{"formula": "intermetallic RuNi₂AgAl₄", "sg": "P4/mmm, tetragonal", "xc": "DFT-r2SCAN", "electronic density of states near the Fermi level (within about 0.2 eV) [states/eV per atom]": 0.458}
{"formula": "titanium ruthenium antimonide (Ti₂Ru₃Sb₂)", "sg": "R3m, rhombohedral", "xc": "DFT-HSE06", "remark": "without LO-TO splitting", "maximum zone-center phonon frequency (no LO-TO splitting) [cm⁻¹]": 286}